CaAcZn2 (space group Fm-3m) / r2SCAN meta-GGA / hyperbolic bandwidth: 0.00 eV / chroma: 8 / CIE L*: 83 / a* value: 0.00 / b*: -8 / minimum ħω_p over polarizations: 4.69 eV
LaFe2Ge2 (space group I4/mmm) / r2SCAN meta-GGA / hyperbolic bandwidth: 0.00 eV / chroma: 4 / CIE L*: 73 / a* value: 0.00 / b*: 4 / minimum ħω_p over polarizations: 3.49 eV
Nb5Rh (space group C2/m) / r2SCAN meta-GGA / hyperbolic bandwidth: 0.00 eV / chroma: 5 / CIE L*: 85 / a* value: 0.00 / b*: 5 / minimum ħω_p over polarizations: 4.68 eV
La3Ga3Al (space group Imm2) / r2SCAN+rVV10 / hyperbolic bandwidth: 0.00 eV / chroma: 1 / CIE L*: 77 / a* value: -1 / b*: 0.0 / minimum ħω_p over polarizations: 1.45 eV
MnFeGa2 (space group P4/mmm) / r2SCAN+rVV10 / hyperbolic bandwidth: 0.00 eV / chroma: 2 / CIE L*: 74 / a* value: -1 / b*: -2 / minimum ħω_p over polarizations: 3.31 eV
YGe3 (space group Cmcm) / r2SCAN+rVV10 / hyperbolic bandwidth: 0.00 eV / chroma: 6 / CIE L*: 84 / a* value: 0.00 / b*: 6 / minimum ħω_p over polarizations: 2.80 eV
Ta2Cu (space group I4/mcm) / r2SCAN meta-GGA / hyperbolic bandwidth: 0.00 eV / chroma: 7 / CIE L*: 80.7 / a* value: 2 / b*: 6 / minimum ħω_p over polarizations: 3.52 eV
α-Ti3SiC2 / r2SCAN meta-GGA / hyperbolic bandwidth: 0.00 eV / chroma: 2 / CIE L*: 77 / a* value: 0.00 / b*: 2 / minimum ħω_p over polarizations: 4.02 eV
La2BiO5 (space group P21/c) / r2SCAN meta-GGA / hyperbolic bandwidth: 0.28 eV / chroma: 3 / CIE L*: 46 / a* value: -2 / b*: 2 / solar absorptance of a flat surface: 81 %
ScV2Al4 (space group I4/mmm) / r2SCAN meta-GGA / hyperbolic bandwidth: 0.00 eV / chroma: 8 / CIE L*: 79 / a* value: -5 / b*: 6 / minimum ħω_p over polarizations: 1.86 eV
TmIr3Ge7 (space group R-3c) / r2SCAN meta-GGA / hyperbolic bandwidth: 0.00 eV / chroma: 1 / CIE L*: 76 / a* value: 1 / b*: 0.0 / solar absorptance of a flat surface: 49 %
Nd5CuBi3 (space group P63/mcm) / r2SCAN meta-GGA / hyperbolic bandwidth: 0.00 eV / chroma: 1 / CIE L*: 71.7 / a* value: -1 / b*: 0.0 / minimum ħω_p over polarizations: 1.70 eV
Pd7Se2 (space group P21/c) / r2SCAN meta-GGA / hyperbolic bandwidth: 0.00 eV / chroma: 3 / CIE L*: 76 / a* value: 1 / b*: 3 / minimum ħω_p over polarizations: 2.24 eV
ZrTi2Bi (space group Cmcm) / r2SCAN+rVV10 / hyperbolic bandwidth: 0.00 eV / chroma: 3 / CIE L*: 77.2 / a* value: 1 / b*: 3 / minimum ħω_p over polarizations: 1.63 eV
Hf3TaN2 (space group Cmcm) / r2SCAN meta-GGA / hyperbolic bandwidth: 0.00 eV / chroma: 6 / CIE L*: 71 / a* value: 4 / b*: -5 / minimum ħω_p over polarizations: 3.28 eV
Hf4SiN2 (space group Cmcm) / r2SCAN meta-GGA / hyperbolic bandwidth: 0.00 eV / chroma: 8 / CIE L*: 76 / a* value: -1 / b*: 8 / minimum ħω_p over polarizations: 2.16 eV
MnCoGa (space group P3m1) / r2SCAN meta-GGA / hyperbolic bandwidth: 0.00 eV / chroma: 4 / CIE L*: 76 / a* value: 3 / b*: -3 / minimum ħω_p over polarizations: 2.37 eV
Ni3Cu5 (space group Cmmm) / r2SCAN meta-GGA / hyperbolic bandwidth: 0.00 eV / chroma: 1 / CIE L*: 82.3 / a* value: 0.00 / b*: 1 / minimum ħω_p over polarizations: 4.77 eV
B2 NiAl (space group Pm-3m) / r2SCAN meta-GGA / hyperbolic bandwidth: 0.00 eV / chroma: 17 / CIE L*: 65.5 / a* value: 2 / b*: -17 / minimum ħω_p over polarizations: 7.31 eV
ordered AuIn0.5Ga0.5 (space group Pmmn) / r2SCAN meta-GGA / hyperbolic bandwidth: 0.00 eV / chroma: 1 / CIE L*: 91 / a* value: -1 / b*: 0.0 / minimum ħω_p over polarizations: 6.93 eV
Sc4Os7Ge6 (space group Im-3m) / r2SCAN meta-GGA / hyperbolic bandwidth: 0.00 eV / chroma: 4 / CIE L*: 74 / a* value: 4 / b*: -2 / minimum ħω_p over polarizations: 2.42 eV
HoNiSn (space group Pnma) / r2SCAN meta-GGA / hyperbolic bandwidth: 0.00 eV / chroma: 4 / CIE L*: 72 / a* value: 4 / b*: 1 / minimum ħω_p over polarizations: 3.20 eV
Bi3SbTe2 (space group C2/c) / r2SCAN+rVV10 / hyperbolic bandwidth: 0.00 eV / chroma: 0.0 / CIE L*: 93.8 / a* value: 0.00 / b*: 0.0 / minimum ħω_p over polarizations: 5.77 eV
Lu6FeBi2 (space group P-62m) / r2SCAN+rVV10 / hyperbolic bandwidth: 0.00 eV / chroma: 2 / CIE L*: 71 / a* value: 1 / b*: -1 / minimum ħω_p over polarizations: 1.89 eV